Simulation summary

compound, case, theory, remark, result
Ti(CH3CH(CH3)O)(NH)/TiN(100) (N/Ti-terminated), -, rev-vdW-DF2, -, intra-adsorbate C–O bond length 1.42 Å; intra-adsorbate Ti–N bond length 1.85 Å
aqueous cleavage of the Ge-S bond of Ge(OH)3-SGeH3 (a cluster model of sulfur-passivated germanium) by H3PO4, "3 further explicit waters, etchant at 1 mol/L, associative path", LC-ωPBE-D3(BJ)/SMD//B3LYP-D4, this method missed its lab check, complexation free energy at 25 °C (reactant complex minus separated reactants) 26.9 kJ/mol; Gibbs free energy of the first transition state (Ge-O bond formation and H transfer) relative to the separated reactants at 25 °C 66.9 kJ/mol; Gibbs energy of the addition intermediate at 25 °C measured from the isolated reactants 27.5 kJ/mol; Gibbs energy of the Ge–S cleavage/H-transfer transition state TS2 at 25 °C relative to the reactants at infinite separation 82.3 kJ/mol; Gibbs free energy of the product complex relative to the separated reactants at 25 °C 32.3 kJ/mol